DFT results

Lu/Ta co-doped tetragonal ZrO2 (P42/nmc) with 12.5% Lu and 12.5% Ta on the cation sites, fully relaxed, single Zr24Lu4Ta4O64 SQS by r²SCAN (remark: not checked against measurements) → orientationally averaged ε_∞ 5.00
Yb-doped, O-deficient tetragonal ZrO2 (P42/nmc) with Yb on 6.25% of cation sites and compensating vacancies on 1.56% of O sites, fully relaxed, single Zr30Yb2O63 SQS by HSE06 (remark: not checked against measurements) → orientationally averaged ε_∞ 4.68
tetragonal (P42/nmc) Hf0.5Zr0.5O2 with La on 12.5% of the cation sites and compensating vacancies on 3.12% of the O sites, clamped to the polar phase's (111) plane at -2% biaxial strain, in its own lowest orientation, one quasi-random Hf14Zr14La4O62 cell by LDA (remark: not checked against measurements; the tetragonal cell is distorted, and is tetragonal only on average) → orientationally averaged ε_∞ 5.28
Y- and Nb-codoped o-HfO2 (Pca2₁), Y at 12.5% and Nb at 12.5% of the cation sublattice, fully relaxed, single Hf24Y4Nb4O64 SQS by PBEsol (remark: not checked against measurements) → orientationally averaged ε_∞ 5.31
Al- and V-codoped o-HfO2 (Pca2₁), Al at 6.25% and V at 6.25% of the cation sublattice, fully relaxed, single Hf28Al2V2O64 SQS by r2SCAN+rVV10 (remark: not checked against measurements) → orientationally averaged ε_∞ 4.86
Y-doped, O-deficient tetragonal HfO2 (P42/nmc) with Y on 6.25% of cation sites and compensating vacancies on 1.56% of O sites, Hf30Y2O63 SQS supercell, one configuration, matched to the polar phase's (001) plane at -1% biaxial strain, own lowest-energy orientation by PBEsol (remark: not checked against measurements) → orientationally averaged ε_∞ 5.11
tetragonal (P42/nmc) HfO2 with Lu on 12.5% of the cation sites and compensating vacancies on 3.12% of the O sites, stress-free, one quasi-random Hf28Lu4O62 cell by HSE06 (remark: not checked against measurements; the tetragonal cell is distorted, and is tetragonal only on average) → orientationally averaged ε_∞ 4.33
tetragonal (P42/nmc) HfO2 with Al on 6.25% of the cation sites, compensating vacancies on 1.56% of the O sites and uncompensated vacancies on 1.56% of the O sites, stress-free, one quasi-random Hf30Al2O62 cell by r²SCAN (remark: not checked against measurements; the tetragonal cell is distorted, and is tetragonal only on average; the cell is held, and may deform if free) → orientationally averaged ε_∞ 4.76
polar orthorhombic (Pca21) Hf0.25Zr0.75O2 with Ca on 3.12% of the cation sites and compensating vacancies on 1.56% of the O sites, fully relaxed, single Zr24Hf7CaO63 SQS by LDA (remark: not checked against measurements) → orientationally averaged ε_∞ 5.35
monoclinic (P21/c) ZrO2 with Y on 6.25% of the cation sites, Ge on 3.12% of the cation sites and compensating vacancies on 1.56% of the O sites, stress-free, one quasi-random Zr29Y2GeO63 cell by LDA (remark: not checked against measurements) → orientationally averaged ε_∞ 5.16
Gd,Ti-codoped t-ZrO2 (P42/nmc) with 6.25% Gd and 3.12% Ti on the cation sublattice and 1.56% of O sites vacant for charge compensation, fully relaxed, single Zr29Gd2TiO63 SQS by HSE06 (remark: not checked against measurements) → orientationally averaged ε_∞ 4.70
tetragonal (P42/nmc) ZrO2 with La on 12.5% of the cation sites and compensating vacancies on 3.12% of the O sites, clamped to the polar phase's (001) plane at -2% biaxial strain, in its own lowest orientation, one quasi-random Zr28La4O62 cell by r2SCAN+rVV10 (remark: not checked against measurements; the tetragonal cell is distorted, and is tetragonal only on average) → orientationally averaged ε_∞ 5.00
monoclinic (P21/c) Hf0.5Zr0.5O2 with In on 12.5% of the cation sites and compensating vacancies on 3.12% of the O sites, stress-free, one quasi-random Hf14Zr14In4O62 cell by r2SCAN+rVV10 (remark: not checked against measurements) → orientationally averaged ε_∞ 4.62
tetragonal (P42/nmc) ZrO2 doped with 6.25 at.% C (cation basis), fully relaxed, single Zr30C2O64 SQS by PBEsol (remark: not checked against measurements; the tetragonal cell is distorted, and is tetragonal only on average) → orientationally averaged ε_∞ 5.34
tetragonal (P42/nmc) ZrO2 with La on 6.25% of the cation sites and compensating vacancies on 1.56% of the O sites, clamped to the polar phase's (111) plane at -3% biaxial strain, in its own lowest orientation, one quasi-random Zr30La2O63 cell by LDA (remark: not checked against measurements) → orientationally averaged ε_∞ 5.50
tetragonal ZrO2 (P42/nmc) with cation sites 3.12% occupied by Ge and O sites 3.12% vacant, uncompensated, fully relaxed, single Zr31GeO62 SQS by LDA (remark: not checked against measurements) → orientationally averaged ε_∞ 6.04
polar orthorhombic (Pca21) ZrO2 with Cr on 6.25% of the cation sites and compensating vacancies on 1.56% of the O sites, fully relaxed, single Zr30Cr2O63 SQS by HSE06 (remark: not checked against measurements) → orientationally averaged ε_∞ 4.68
Lu- and Ta-codoped o-ZrO2 (Pca2₁), Lu at 6.25% and Ta at 6.25% of the cation sublattice, fully relaxed, single Zr28Lu2Ta2O64 SQS by HSE06 (remark: not checked against measurements) → orientationally averaged ε_∞ 4.67
polar orthorhombic (Pca21) Hf0.5Zr0.5O2 with Sm on 18.8% of the cation sites and compensating vacancies on 4.69% of the O sites, stress-free, one quasi-random Hf13Zr13Sm6O61 cell by HSE06 (remark: not checked against measurements; the polar phase is strongly distorted; a more distorted form of the stress-free polar phase is lower) → orientationally averaged ε_∞ 4.38
monoclinic (P21/c) HfO2 with Y on 3.12% of the cation sites and Ta on 3.12% of the cation sites, stress-free, one quasi-random Hf30YTaO64 cell by PBEsol (remark: not checked against measurements) → orientationally averaged ε_∞ 4.97
tetragonal (P42/nmc) HfO2 with Al on 18.8% of the cation sites and compensating vacancies on 4.69% of the O sites, stress-free, one quasi-random Hf26Al6O61 cell by r2SCAN+rVV10 (remark: not checked against measurements; the tetragonal cell is distorted, and is tetragonal only on average) → orientationally averaged ε_∞ 4.38
monoclinic P21/c HfO2 co-doped with Ba (6.25%) and Mo (6.25%) on the cation sublattice, fully relaxed, single Hf28Ba2Mo2O64 SQS by HSE06 (remark: not checked against measurements) → orientationally averaged ε_∞ 4.33
tetragonal (P42/nmc) Hf0.25Zr0.75O2 with uncompensated vacancies on 1.56% of the O sites, stress-free, one quasi-random Zr24Hf8O63 cell by PBEsol (remark: not checked against measurements) → orientationally averaged ε_∞ 5.71
polar orthorhombic (Pca21) HfO2 with Tb on 12.5% of the cation sites and compensating vacancies on 3.12% of the O sites, fully relaxed, single Hf28Tb4O62 SQS by r2SCAN+rVV10 (remark: not checked against measurements) → orientationally averaged ε_∞ 4.61
Y- and Nb-codoped o-HfO2 (Pca2₁), Y at 3.12% and Nb at 3.12% of the cation sublattice, fully relaxed, single Hf30YNbO64 SQS by r2SCAN+rVV10 (remark: not checked against measurements) → orientationally averaged ε_∞ 4.77
monoclinic (P21/c) Hf0.5Zr0.5O2 with Al on 3.12% of the cation sites, Sc on 3.12% of the cation sites and compensating vacancies on 1.56% of the O sites, stress-free, one quasi-random Hf15Zr15AlScO63 cell by PBEsol (remark: not checked against measurements) → orientationally averaged ε_∞ 5.06
tetragonal (P42/nmc) ZrO2 with Al on 3.12% of the cation sites, Sc on 3.12% of the cation sites and compensating vacancies on 1.56% of the O sites, stress-free, one quasi-random Zr30AlScO63 cell by PBEsol (remark: not checked against measurements) → orientationally averaged ε_∞ 5.50
P21/c monoclinic ZrO2 with 6.25% Gd and 3.12% Ge cation-site substitution and 1.56% compensating O-site vacancies, fully relaxed, single Zr29Gd2GeO63 SQS by PBEsol (remark: not checked against measurements) → orientationally averaged ε_∞ 5.18
monoclinic (P21/c) ZrO2 with Sm on 12.5% of the cation sites and compensating vacancies on 3.12% of the O sites, stress-free, one quasi-random Zr28Sm4O62 cell by r2SCAN+rVV10 (remark: not checked against measurements) → orientationally averaged ε_∞ 4.76
monoclinic (P21/c) Hf0.5Zr0.5O2 with Gd on 12.5% of the cation sites and compensating vacancies on 3.12% of the O sites, stress-free, one quasi-random Hf14Zr14Gd4O62 cell by r²SCAN (remark: not checked against measurements) → orientationally averaged ε_∞ 4.58
tetragonal (P42/nmc) ZrO2 doped with 6.25 at.% Ti (cation basis), fully relaxed, single Zr30Ti2O64 SQS by PBEsol (remark: not checked against measurements; the cell is held, and may deform if free) → orientationally averaged ε_∞ 5.65
tetragonal (P42/nmc) ZrO2:Al,F with Al at a cation-site fraction of 3.12% and F at an anion-site fraction of 1.56%, fully relaxed, single Zr31AlO63F SQS by LDA (remark: not checked against measurements) → orientationally averaged ε_∞ 5.50